DFT results

compound, symmetry, case, theory, remark, result
β-ZrF4(100), -, "reaction Zr* + 4 F* + 3 Hhfac(g) → Zr vacancy + ZrF(hfac)3(g) + 3 HF(g) at a top Zr atom (originally bonded to 6 F), 1.54 nm² cell", ωB97M-V//r²SCAN+rVV10, r2SCAN+rVV10 missed its lab check on which materials etch, net reaction energy per atom removed 2.85 eV
zinc-blende SiGe, -, "interstitial B atom, ordered alloy, total magnetic moment 1 μB for q = 0 and 0 μB for q = -1, metastable configuration for q = -1", HSE06 + one-dimensional multiphonon theory, "one charge is never the lowest (negative U); a lower electronic state was found; such values missed their lab check badly, and real capture can be far faster", "direct multiphonon electron capture cross-section at 300 K, charge state 0 1.9e-14 cm²; direct multiphonon electron capture cross-section at 150 K, charge state 0 2.5e-14 cm²; direct multiphonon electron capture cross-section at 450 K, charge state 0 1.5e-14 cm²; nonradiative electron capture coefficient at 300 K, direct multiphonon emission, for a center initially in charge state 0 3.9e-07 cm³/s; thermal activation energy of σn near 300 K, electron capture at q = 0 -0.02 eV"
bare Ru(0001) surface, -, "ordered monolayer of the phosphonic acid C4H11O3P (R-PO(OH)2 → RPO3* + H2, R = butyl), surface density 3.97 molecules per nm², 1 in each cell", optB88-vdW on rev-vdW-DF2 geometries, not checked against measurements; noisy by about 0.05 eV, work function Φ of the uncoated substrate 5.32 eV
InGaZnO4 with an amorphous structure, -, "O atom (bonded to 2 Ga and 1 Zn; 3.68 Å from the defect) at an O vacancy (charge +2; the missing O was bonded to 1 Ga and 2 Zn; nearest metals Zn at 1.9 Å, Ga at 2.1 Å, Zn at 2.6 Å, Zn at 2.8 Å and Zn at 3.3 Å)", DFT-r2SCAN, such values missed their lab check; a learned potential made the glass, NQCC C_Q for ¹⁷O 3.39 MHz; quadrupolar asymmetry parameter ηQ 0.61
cubic SiC, No. 216, "C substituting for Si at the (111) coherent twin boundary, ortho-twin, in the 0 charge state", PBEsol on r²SCAN geometries, not checked against measurements, "ΔE_seg (site adjacent to the fault plane, nearest position, negative = segregation favored) 0.031 eV; E_seg at the most stable site near the fault, negative for binding -0.026 eV"
an intermediate of the gas-phase silylation Rh(C2H4)2Cp + SiH4 → Rh(C2H4)2(SiH3) + CpH, -, "singlet, whose only reacting bonds are the old Rh-C and the new Rh-Si", r²SCAN-D4//ωB97X-D3(BJ), not checked against measurements, enthalpy at 298 K with respect to the infinitely separated reactants 67.8 kJ/mol
"HfO2:Te (Pca2₁, Te on 6.25% of cation sites)", -, "zero external stress, single Hf30Te2O64 SQS cell, concerted ferroelectric switching by O migration across the cation layers via Pbcm", HSE06 on r²SCAN+rVV10 geometries, not checked against measurements, energy barrier for polarization reversal 201.8 meV per formula unit
the gas-phase dissociative electron attachment e⁻ + Ag(O2CH) → Ag⁻ + O2CH, -, -, B2GP-PLYP-D3(BJ)//ωB97X-D3(BJ), not checked against measurements, "Eth (thermochemical, 0 K) 2.05 eV"
the gas-phase reaction SnMe3(NCO) → SnMe3 + NCO, -, -, a collision-limit estimate on r²SCAN-D4//PBE0-D3(BJ), not checked against measurements, log10 of an upper bound on the high-pressure rate constant in s⁻¹ at 200 °C -25.3; log10 of an upper bound on the high-pressure rate constant in s⁻¹ at 300 °C -17.7; log10 of an upper bound on the high-pressure rate constant in s⁻¹ at 400 °C -12.4
isolated system of one neutral fluorine atom and one neutral gold atom, -, "lowest state found, referenced to the free atoms", scalar-relativistic CCSD(T), not checked against measurements, interatomic potential at 0.6 Å 586.4 eV; interatomic potential at 0.7 Å 334.9 eV; interatomic potential at 0.8 Å 198.9 eV; interatomic potential at 0.9 Å 120.5 eV; interatomic potential at 1 Å 72.77 eV; interatomic potential at 1.1 Å 42.90 eV
a free-standing (111) film of 5 cation layers cut from cubic (Fm-3m) HfO2, -, with 4 H2O taken up on each face per 44 Å² cell, PBEsol on r²SCAN+rVV10 geometries, not checked against measurements, E(parent bulk) − E(monoclinic P21/c bulk) 203.4 meV per cation
carbon-doped oxide (SiCOH) with two CH3 for every three Si (amorphous Si27C18O45H54 model), -, "reaction Si-O + HCl → Si-Cl + H-O of one molecule with one Si-O bond, one bond chosen for a low TS, 1.65 Å long, coordination 3 O + 1 C at the attacked Si and 2 Si at the leaving O, angle at that O 127°", rev-vdW-DF2 on r²SCAN+rVV10 geometries, the same calculation in r2SCAN+rVV10 missed its lab check on reaction energies; the glass is a bond-switching model, "ΔE_rxn (vs. free molecule + empty glass, negative = favourable) 0.08 eV"
a free-standing (100) film of 6 cation layers cut from brookite (Pbca) TiO2, -, "indexed on a 9.2 × 5.4 × 5.1 Å cell, with 3 H2O taken up on each face per 28 Å² cell", PBEsol on r²SCAN+rVV10 geometries, the same calculation in r2SCAN+rVV10 missed its lab check, "surface energy σ (mean of both faces, relative to the crystal and free H2O at 0 K) -0.7 J/m²; ΔE_ads per H2O vs. the bare slab (exothermic if negative) -0.977 eV"
amorphous In-Ga-Zn oxide (In:Ga:Zn = 1:3:2), -, "O atom (bonded to 2 In and 1 Ga; 3.59 Å from the defect) at an O vacancy holding one H (charge -1; as H on metal; the missing O was bonded to 1 In, 1 Ga and 1 Zn; nearest metals Zn at 1.8 Å, In at 2.3 Å, Ga at 2.8 Å, Zn at 3.2 Å and Ga at 3.5 Å)", LAK on r²SCAN geometries, "such values missed their lab check; a learned potential made the glass; metals trap two of the electrons, and in HSE06 such forms are almost never as stable as charge +1; includes a lasting rearrangement of the glass", NQCC C_Q for ¹⁷O 4.17 MHz
gas-phase dissociation Ti(CF3)(OMe)3 → Ti(CF3)(OMe)2 + OCH3, -, -, B2GP-PLYP-D3(BJ)//ωB97X-D3(BJ), not checked against measurements, bond dissociation energy (BDE) at 0 K 4.32 eV
N on O's site in amorphous In-Ga-Zn oxide (In:Ga:Zn = 3:1:2), -, "at an O site originally bonded to In at 2.10 Å, In at 2.18 Å, In at 2.21 Å, In at 2.27 Å", HSE06 (relaxed in HSE06), "a learned potential made the glass; not checked against measurements, and a related check on crystals missed; one site in one model", (0/-) defect level below the bottom of the conduction band 0.83 eV; (0/-) defect level above the top of the valence band 1.36 eV
monoclinic HfZrO4, No. 4, "substitutional F on the O site, ordered alloy, 2a site coordinated by 2 Zr, 1 Hf and 1 O at an average distance of 2.21 Å", DFT-HSE06, a charge may not be stable; this method missed its lab check on levels, emission linewidth at 300 K for hole capture by the 0 charge state 0.62 eV
wurtzite-type Zn0.67Mg0.33O containing Zr at 2.08% of cation sites and charge-balancing cation vacancies at 2.08% of cation sites, -, "fully relaxed, single Zn30Mg16ZrO48 SQS", DFT-HSE06, not checked against measurements, electromechanical coupling coefficient k_t² 16.9 %
atomic H overlayer on the N-Ti co-terminated (100) face of TiN, -, cell cross-section 1.07 nm^2, r²SCAN+rVV10//rev-vdW-DF2, not checked against measurements; at best metastable in rev-vdW-DF2, mean energy of formation per adsorbate from H2(g) at 13.0 per nm² 0.34 eV; mean energy of formation per adsorbate from H2(g) at 20.5 per nm² 0.44 eV; mean energy of formation per adsorbate from H2(g) at 22.4 per nm² 0.44 eV
adsorbed GeH4 on unpassivated Si(100) with a p(2×2) buckled-dimer reconstruction, -, "coverage 0.85 per nm², reacted: split into GeH3 (on Si) and H (on Si), 1 Ge-H bond opened", rev-vdW-DF2//r²SCAN+rVV10, the same calculation in r2SCAN+rVV10 missed its lab check; other products may be lower, "reaction energy for chemisorption from the gas, with reaction at the surface (negative = exothermic) -1.91 eV"
splitting of chemisorbed Mo(OH) into a molybdenum adatom and adsorbed OH on Mo(110), -, -, harmonic transition-state theory on rev-vdW-DF2, this method missed its lab check on barriers, "base-10 logarithm of the forward reaction rate constant in s⁻¹ at 200 °C 9.8; base-10 logarithm of the forward reaction rate constant in s⁻¹ at 300 °C 10.3; base-10 logarithm of the forward reaction rate constant in s⁻¹ at 400 °C 10.7; common logarithm of the rate constant of the back reaction in s⁻¹ per site, at 300 °C and unit coverages 7.2"
gas-phase ion-pair formation e⁻ + SiH2(OMe)2 → SiH2(OMe)⁺ + OCH3⁻ + e⁻, -, -, PBE0-D3(BJ)//ωB97X-D3(BJ), not checked against measurements, "Eth (thermochemical, 0 K) 10.47 eV"
sphalerite-structure AlN:Dy (8.33 at.% of cations), -, "fully relaxed, single Al44Dy4N48 SQS", DFT-PBEsol, not checked against measurements, "energy difference from the wurtzite phase, E − E_wurtzite 54.3 meV per formula unit"
amorphous Si3N4 with 4.3 F and 4.3 NH per nm², -, "etch step (*N)SiF3 + HCl(g) → *NH + SiClF3(g) (HCl breaking the last Si-N back bond; once the site has reacted with 2 HF), at the Si that starts bonded to F at 1.57, F at 1.57, F at 1.58 and N at 1.68 Å, whose 1.68 Å bond breaks, 1.16 nm² cell", rev-vdW-DF2//r²SCAN+rVV10, "not checked against measurements; one patch of a glass that a learned potential made; one site of one small amorphous model; the reference surface relaxed to a lower form; the surface is metastable, as it has a lower form", E_ads = E(surface + reactant) − E(surface) − E(reactant) -0.32 eV